DFT results

crystal & space group & method & frequency of the highest optical mode at Γ in the computed cell [cm-1] & YHf2Rh3–YTi2Rh3 mixing energy (P4/mmm endmembers as reference) [meV/atom] \\
\hline
tetragonal ordered YHf1.5Ti0.5Rh3 & No. 107 & SevenNet-0 (machine-learned potential) & 178.1 & 7.015 \\